Simulation summary

r²SCAN+rVV10 gives (2,4-dimethylpentadienyl)(ethylcyclopentadienyl)ruthenium adsorbed on hydroxylated monoclinic ZrO2(-111), with 4.5 bridging OH per nm² (undissociated, 0.75 molecules/nm²) a shortest interfacial H-Zr bond, adsorbate H to substrate Zr of 2.57 Å and a largest change in d(Ru–C) from the free to the adsorbed molecule of 0.033 Å.

HSE06 hybrid DFT gives a near-interface N dangling bond back-bonded to three Ga atoms in Al2O3/GaN(0001) (1.3 Å from the Al2O3/N-face GaN(000-1) interface (interface 2), on the GaN side) (remark: one site in one model; this method failed its lab check on Si and SiC) a thermodynamic charge-state transition energy (0/-1) from the valence band top of GaN of 1.49 eV.

RPBE//rev-vdW-DF2 gives the reaction Ti(C6H6)2* → Ti(cyclo[CCHCHCHCHCH])(C6H6)* + H* on Si-terminated TiSi(210) (axes b < c < a) (remark: this method puts whole depositions too far uphill) an energy of reaction with all species adsorbed separately of 0.49 eV.

HSE06 on r²SCAN geometries gives an In atom (bonded to 5 O; 2.69 Å from the defect) at an O vacancy (charge +2; the missing O was bonded to 3 In and 1 Zn; nearest metals In at 2.3 Å, In at 2.7 Å, Zn at 2.7 Å, In at 2.8 Å and In at 3.4 Å) in amorphous oxide with a metal composition of In:Ga:Zn = 5:1:3 (remark: such values missed their lab check, which had only other elements; a learned potential made the glass; includes a lasting rearrangement of the glass) a ¹¹⁵In NMR quadrupolar coupling parameter C_Q of -120 MHz.

RPBE//rev-vdW-DF2 gives the reaction (Cp)* → cyclo[CCHCHCHCH]* + H* on Si-terminated C54-TiSi2(111) (remark: not checked against measurements; the surface itself rearranges) an energy of reaction with all species adsorbed separately of 0.45 eV.

r²SCAN+rVV10 predicts that the reaction Si3H8(g) → SiH(SiH3)2* + H* (dissociative adsorption) at two neighbouring rebonded atoms at a step's foot (bare Si and bare Si) on clean Si(001)-2×1 with rebonded SB steps (4.73 nm² cell) (remark: other bonds change too; the steps were kept buckled, though a level form with spins is lower in some methods) has a ZPE(TS) − ZPE(adsorbed state) of -0.03 eV, a zero-point energy correction to the transition-state energy relative to the separated reactants of -0.03 eV and a change in zero-point energy on adsorption, before reaction of 0.00 eV.

transition-state theory on r²SCAN+rVV10 predicts that the reaction MoOF4 → MoOF3* + F* on a-MoO3 with 4.1 OH/nm² (Mo native oxide model) (surface cell area 1.46 nm², p = 10 Pa) (remark: this method missed its lab check on sticking probabilities; from a constrained structure, not a true saddle; one patch of a glass that a learned potential made; with estimated vibrations) has a lg(A/s⁻¹) for the forward reaction of the adsorbed reactant, T = 250 °C of 13.0 and a log10 of the rate constant from the adsorbed state in s⁻¹ at 250 °C of 0.8.

rev-vdW-DF2 gives Ru(chd)(CO)3 adsorbed on Ru(0001) precovered with 5.0 O per nm² (1.59 nm² cell, chd: 1,3-cyclohexadiene) (remark: this method missed its lab check on clean surfaces) an energy of adsorption (negative = exothermic) of -3.00 eV and a coverage-induced change in adsorption energy from the clean surface (positive if weaker) of 0.74 eV.

r²SCAN-D4//PBE0-D3(BJ) predicts that the gas-phase reaction VCp2 → VCp + Cp (remark: not checked against measurements) has a bond dissociation enthalpy, ΔH_298 of 486.5 kJ/mol.

r²SCAN+rVV10 gives N adsorbed on clean NiAl(110), coverage 17.3 nm⁻² (periodic surface cell, 0.92 nm² in area) (remark: a rebuilt layer, which a real surface needn't reach) a mean QTAIM (Bader) atomic charge in the starting surface, surface Ni subsequently bonded to 1 added N of -1.77 e, a mean atoms-in-molecules (AIM) Bader charge after the modification for surface Ni having 1 added N in its coordination shell of -0.83 e, a mean Ni–Al back-bond length before modification, for back bonds that stay intact, surface Ni bonded to 1 of the added N of 2.468 Å and a final mean length of surviving Ni–Al back bonds at surface Ni coordinated by 1 added N of 2.531 Å.

DFT (PBEsol) predicts that cubic RhSi (P213, no. 198) (cell and coordinates from the r²SCAN meta-GGA) has a ⟨v_F⟩ of 3.16 ×10⁵ m/s.

r²SCAN+SOC + Boltzmann transport with a constant mean free path predicts that Mo3Y2Si4 (P21/c, no. 14) (r2SCAN cell and atomic positions, with b > a > c) (remark: the same calculation in r2SCAN missed its lab check) has a 295 K Hall concentration (unsigned, from the mean Hall coefficient) of 0.421 ×10²² cm⁻³ and a Hall mobility at 295 K divided by the mean free path in nm of 2.71 cm²/Vs.

PBE0-D3(BJ) gives gaseous [Sc(SiMe3)3]2 a min. d(Sc-Si) (central atom–ligand) of 2.741 Å, a longest Sc–Si coordination distance at the Sc center of 2.802 Å, an intrinsic atomic orbital charge on the central Sc of 0.76 e, a net Bader charge on the Sc center of 1.57 e and a through-space distance between the two central atoms of 2.761 Å.

HSE06-D3//r²SCAN+rVV10 predicts that BCl3 adsorbed on OH-terminated amorphous InGaZnO4 (6.9 OH nm⁻²) (undissociated, 0.86 molecules/nm²) (remark: not checked against measurements; one small patch, and a learned potential made the glass; the surface is metastable, as it has a lower form; a bond of the surface opens) has an adsorption energy, defined as E(adsorbate/surface) − E(surface) − E(free adsorbate) of -2.47 eV.

HSE06 hybrid DFT predicts that H interstitial in 2:3:1 (In:Ga:Zn) amorphous In-Ga-Zn oxide (structure 4, 174 atoms per cell) (remark: a learned potential made the glass; not checked against measurements; the RPA puts such levels lower in energy) has a level depth E_C − ε(+1/-1) with each charge at its own most stable site (charge -1 limited to the hydride form) of -0.89 eV and an energy of the conduction band minimum relative to the (+1/-1) transition level, between each charge state's most favourable site of -0.56 eV.

r²SCAN + T-matrix and Boltzmann transport predicts that Bi on Mg's site in MgO (Fm-3m) (charge +1, no free-carrier scattering, 1e20 defects/cm³) (remark: this method missed its lab check on dopants that give free carriers) has a lattice thermal conductivity at 300 K with defect scattering from the mass difference only of 41.3 W/m-K.

rev-vdW-DF2//r²SCAN+rVV10 predicts that the etch step (*C)3SiH + Br(g) → (*C)3Si• + HBr(g) (Br• taking H) on 4H-SiC(0001), with one H on each top Si atom (0.98 nm² cell) (remark: not checked against measurements; on the hexagonally stacked one of this polytype's two terraces; without the halogen atom's spin-orbit coupling) has an adsorption energy E_ads before reaction (negative = exothermic) of -0.65 eV and an overall reaction energy (isolated reactants to isolated products) of -0.07 eV.

HISS predicts that one H substituting for O in amorphous In-Ga-Zn oxide (In:Ga:Zn = 1:1:4) (averaged over sites, E_F = CBM, ½O2 and ½H2 references) (remark: a learned potential made the glass; not checked against measurements) has a charged-state formation energy (q = +1) of 3.77 eV.

RPBE gives a single Mo adatom on Ta(110) with Bi in a quarter of its top layer (remark: not checked against measurements; the search for paths was incomplete; a lower route may have been missed; the adatom is metastable, as it's lower once it enters or rearranges the surface; it may sink or react before it hops; the adatom is partly embedded, or the surface buckles under it; probably depends on the cell's size; the added element's arrangement is assumed) an E_a for hopping along the second-fastest diffusion direction of 0.899 eV.

ωB97M-V//r²SCAN+rVV10 predicts that the reaction N-H* + HfCl4 → N-HfCl3* + HCl (first ligand exchange) on AlN(10-10), with one NH2 on each top Al and one H on each top N (0.93 nm² cell) (remark: not checked against measurements) has an E_ads before reaction (negative = bound) of -2.40 eV and a reaction energy ΔE, separated reactants → separated products, at the most favorable site found of -0.68 eV.

transition-state theory on ωB97M-V//r²SCAN+rVV10 with a CCSD(T) cluster correction predicts that the etch step (*N)2(*NH)SiF + MeOH(g) → (*N)2SiF(OCH3)···*NH2 (MeOH adding across the Si-N back bond (to *NH)) on β-Si3N4(0001) with 6.0 × 10^14 cm⁻² NH2 and 6.0 × 10^14 cm⁻² NH (periodic surface cell, 1.50 nm² in area) (remark: r2SCAN+rVV10 missed its lab check on barriers) has a log10 of the rate per vacant site in s⁻¹ for barrier crossing from the gas phase, 1 Torr and 25 °C of -25.2, a log10 of the rate per vacant site in s⁻¹ for barrier crossing from the gas phase, 1 Torr and 250 °C of -14.0, a log10 of the rate per vacant site in s⁻¹ for barrier crossing from the gas phase, 1 Torr and 600 °C of -7.8, a log10 of the surface reaction rate constant in s⁻¹ at 25 °C, from the adsorbed state of -21.5, a log10 of the surface reaction rate constant in s⁻¹ at 250 °C, from the adsorbed state of -7.2 and a log10 of the surface reaction rate constant in s⁻¹ at 600 °C, from the adsorbed state of 0.3.

ωB97M-V//ωB97X-D3(BJ) predicts that the electron-induced ion-pair dissociation of gaseous Ge(SiH3)3 into SiH3⁺ and Ge(SiH3)2⁻ (remark: not checked against measurements) has a thermochemical threshold at 0 K of 8.35 eV.

DFT-LDA predicts that a rutile TiO2 supercell (8 formula units) with 1 Er and 1 Ta substituting for Ti atoms (most stable configuration found, fully relaxed cell, monoclinic Cm, parent rutile axes with a ≤ b, monodomain, constant strain, T = 0 K) (remark: the same calculation in r2SCAN+rVV10 missed its lab check; the cell is polar, so this may be a frozen ferroelectric's response; undoped rutile TiO2 comes out much too soft) has a mean zero-frequency dielectric permittivity ε(0) of 118, a static κ along the a axis of 127, a static ε_r along b of 127 and a static relative permittivity along the c axis of 102.

r²SCAN+rVV10 gives a shorted capacitor of tetragonal (P4mm) PbZr0.5Ti0.5O3 (001) between IrO2-ended SrIrO3(001) electrodes (17 cation planes thick, ending in PbO, ordered alloy, cubic perovskite SrIrO3 strained to fit the film, abrupt single-domain model) (remark: not checked against measurements) a minimum principal strain of the electrode matched to the film (tensile positive) of 0.7 % and a first principal strain ε_1 of the electrode lattice-matched to the film (tension positive) of 0.7 %.